Within PBE+D3(BJ), Pt₄SSe₃Te₄ (P3m1) ([0001] axis strained uniaxially by +2%) is found to have an average volume per atom of 22 Å³ per atom.
ZrTi3N4 (C2/m) (+1.5% uniaxial strain along [001]) was studied in DFT-LDA, where its average volume per atom equals 10 Å³ per atom.